Calculations on CuIrSc2 (space group Fm-3m) with DFT (r2SCAN) yield a lattice constant a of 6.443 Å.

With hybrid DFT (HSE06), we obtain for the point defect v_Sb^{×} (site 1 of 4) in AlGa5Sb6 (space group Pmm2) (24-atom cell, from the pure elements) (remark: doubtful: it includes the strain energy of another functional's geometry) a defect formation energy of 3.4 eV.

Calculations on the (001) surface of MgLa2 (space group Cmcm) (8.6 Å film) with HSE12s yield a calculated band gap of 0.0 eV.

With SCAN+rVV10, we obtain for chalcopyrite-ordered AsGa2Sb a calculated widest gap near the Fermi level of 0.217 eV and a calculated gap between filled and empty levels of 0.217 eV. Measurements on GaAs0.5Sb0.5 (alloy, F-43m) find a band gap of 0.81 eV.

Calculations on a sheet of AlPS4 (space group C2/m) (3 layers) with rVV10 yield an ionization energy of 6.3 eV.

With DFT (r2SCAN), we obtain for CoMnSn4 (space group C2/m) (remark: doubtful) a lattice constant a of 9.160 Å, a lattice constant b of 11.56 Å and a lattice constant c of 6.480 Å.

With hybrid DFT (HSE06), we obtain for the (010) surface of La3Y2Au3 (space group Immm) (8.0 Å film) (remark: doubtful: it includes the strain energy of another functional's geometry) a surface energy of 0.8 J/m2.

With N12, we obtain for the (001) surface of Ca2AgGaN (space group P21/m) (22.1 Å film) a density of states within about 0.2 eV of the Fermi level of 0.341 states/eV per atom.

Calculations on the (100) surface of Ru2CoNiAl4 (space group I4/mmm) (4.2 Å film) with hybrid DFT (HSE06) (remark: doubtful: it includes the strain energy of another functional's geometry) yield a surface energy of 2.5 J/m2.

Calculations on Ti3Rh3Pt3CuPd2 (space group P-1) with AM05 (remark: doubtful: it includes the strain energy of another functional's geometry) yield an energy of formation of -0.7 eV/atom.

Calculations on the point defect Sc_In (site 1 of 2) in AlInN2 (space group Pmm2) (1 in 12) with evGW0@r²SCAN yield a calculated widest gap near the Fermi level of 1.850 eV and a calculated gap between filled and empty levels of 1.850 eV. As measured, Al0.5In0.5N (alloy, wurtzite, P63mc) has an optical gap of 2.56 eV (film, sputtered on sapphire, degenerate n-type 10^20-10^21 cm-3, Burstein-Moss shifted).

With hybrid DFT (HSE06), we obtain for a Cd4MgS2Te3(11-20) slab (space group R3m) (8.8 Å film) a calculated band gap of 2.3 eV.

With DFT-PBEsol, we obtain for a Cl4FeLi(100) slab (space group I-4) (11.1 Å film) a largest spin moment on one atom of 3.670 μB.

Calculations on HfS2SnTe2 (space group P3m1) with HISS yield a density of states within about 0.4 eV of the Fermi level of 0.161 states/eV per atom.

Calculations on the (001) surface of CsVSe2 (space group C2/c) (8.0 Å film) with hybrid DFT (HSE06) yield an electron affinity of 3.3 eV.

Calculations on Al2PtTi (space group P4/mmm) with mTASK (remark: doubtful: the average over energy may be far from the value at the Fermi level itself, and can even change the other way) yield a density of states within about 0.4 eV of the Fermi level of 0.329 states/eV per atom.

With DFT (r2SCAN), we obtain for Ta substituting for Nb in Nb2VAu (space group P4/mmm) (6.25% Ta) a lattice constant a of 3.238 Å, a lattice constant c of 6.376 Å, a mean distance from the doped site to its 14 nearest neighbours of 2.970 Å and a change in volume per atom of -0.024 %.

With DFT (r2SCAN), we obtain for a PtSnTe(100) slab (space group Pca21) (13.0 Å film) a mean distance to the nearest neighbour of 2.638 Å, a distance between the film's outermost nuclei of 11.56 Å and a shortest distance between two atoms of 2.553 Å.

With DFT-PBEsol, we obtain for CsF6LaRb2 (space group C2/m) an energy of formation of -3.3 eV/atom.

Calculations on the point defect v_Pt^{×} in AgGa2Pt2 (space group P4/mbm) (30-atom cell, from the pure elements) with hybrid DFT (HSE06) (remark: doubtful: it includes the strain energy of another functional's geometry) yield a defect formation energy of 1.9 eV.

With DFT (LDA), we obtain for the point defect Ti_Ru^{×} (site 2 of 3) in Ru3Sb2Ti2 (space group R3m) (28-atom cell) (remark: doubtful: the moment doesn't fit the electron count, so bands are partly filled on this k-mesh) a net spin moment of the cell of 1.852 μB and a largest spin moment on one atom of 0.709 μB.

With PET-OMAD-S (machine-learned potential), we obtain for CaZnPH (space group P63mc) a lowest optical phonon at the zone centre (negative if imaginary) of 90.59 cm⁻¹.

With DFT-PBEsol, we obtain for a neutral N interstitial in RhPt4Al5 (space group P4/m) (30-atom cell, from the pure elements) a defect formation energy of 1.1 eV.

With PET-MAD-S 1.6 (machine-learned potential), we obtain for CuPt2Zn (space group I4/mmm) a bulk modulus of 187 GPa.